Calculated properties

formula	symmetry	functional	result
C₁₅H₇NO₃	No. 4	r2SCAN+rVV10	average Bader charge of C 0.26 e; average Bader charge of H 0.15 e; average Bader charge of O -1.20 e; average Bader charge of N -1.33 e
Ni₆Sc₃P₅	No. 59	r2SCAN	average Bader charge of Sc 1.63 e; average Bader charge of Ni -0.08 e; average Bader charge of P -0.88 e